DFT results

* MgZn<sub>2</sub>WN<sub>4</sub>(100) surface (No. 121), 11.7 Å thick film: HISS ionization potential 6.87 eV
* MgZrIrAl(110) surface (No. 216), 4.5 Å thick film: r²SCAN ionization potential 3.88 eV
* Ba<sub>2</sub>PN<sub>3</sub>(001) surface (No. 2), 6.3 Å thick film: HSE06 ionization potential 1.65 eV
* CaSiN<sub>2</sub>(110) surface (No. 122), 7.4 Å thick film: LDA ionization potential 4.41 eV
* Hg<sub>3</sub>S<sub>2</sub>Se(010) surface (No. 36), 10.9 Å thick film: PBEsol ionization potential 5.41 eV
* InGeBr<sub>3</sub>(10-11) surface (No. 148), 12.2 Å thick film: HSEsol ionization potential 5.62 eV
* CaH<sub>2</sub>F<sub>4</sub>(010) surface (No. 70), 7.5 Å thick film: HSE06 ionization potential 10.13 eV
* Sc3GaN4 (C2/m), (010) surface, 6.2 Å film: HSE06 ionization potential 4.45 eV
* ScOI, Br substituting for I (2-fold site) in a sheet, 25% Br: TASK (remark: doubtful) ionization potential 6.24 eV
* Na<sub>2</sub>ThAs<sub>2</sub>(10-11) surface (No. 164), 6.9 Å thick film: HSE06 ionization potential 3.31 eV
* ordered In<sub>0.8</sub>Al<sub>0.2</sub>As<sub>0.6</sub>Sb<sub>0.4</sub>(010) surface (No. 8), 6.5 Å thick film: r²SCAN ionization potential 5.11 eV
* BiGaO3 (Pcca), (001) surface, 5.0 Å film: r²SCAN ionization potential 5.26 eV